We ran PET-OMAD-S (machine-learned potential) on PbS (lead monosulfide) (space group F$\bar{4}$3m) and found that its energy relative to the rocksalt structure is 236.1 meV/atom.
We ran DFT (PBEsol) on zinc-blende LiI (space group F-43m) and found that its energy relative to the rocksalt structure is 11.29 meV/atom.
When zinc blende magnesium selenide is calculated with DFT (PBE), the energy relative to the rocksalt structure is -14.56 meV/atom.